In<sub>2</sub>Bi<sub>4</sub>S<sub>9</sub> (space group P-3c1, No. 165), V<sub>In</sub>, in the growth regime where the defect forms most readily by r²SCAN+rVV10 with HSE06 band edges → ΔE<sub>f</sub>(q = +3) with the Fermi energy at the VBM -0.14 eV, ΔE<sub>f</sub>(q = +2) with the Fermi energy at the VBM 0.35 eV, ΔE<sub>f</sub>(q = +1) with the Fermi energy at the VBM 0.59 eV, ΔE<sub>f</sub>(q = -1) with the Fermi energy at the VBM 1.80 eV, ΔE<sub>f</sub>(q = -3) with the Fermi energy at the VBM 2.50 eV
RbSb<sub>2</sub> (space group C2/m, No. 12), O<sub>Sb</sub>, Wyckoff position 4i (0.43, 0, 0.18), at the chemical potential limit that most favours the defect by r²SCAN+rVV10 with HSE06 band edges → ΔE<sub>f</sub>(q = +1) with the Fermi energy at the VBM 1.76 eV, ΔE<sub>f</sub>(q = 0) with the Fermi energy at the VBM 1.68 eV, ΔE<sub>f</sub>(q = -1) with the Fermi energy at the VBM 1.76 eV